Simulation summary

- TiSiO4 (I-4): LDA (remark: doubtful) hole mass (harmonic mean over directions) 1.596 m_e
- LaPdInGa<sub>2</sub> (F222): MS-PBEl density of states within about 0.4 eV of the Fermi level 0.456 states/eV per atom
- MgCdSeTe (R3m), 1 GPa: PBEsol on HSE06 bands + spin-orbit coupling (remark: doubtful) electron mobility at 300 K (mean over directions) 472.1 cm²/(V s), electron mobility at 300 K (in the basal plane) 464.2 cm²/(V s)
- ZrSn2SiO8 (Cmm2): PBEsol formation energy -2.37 eV/atom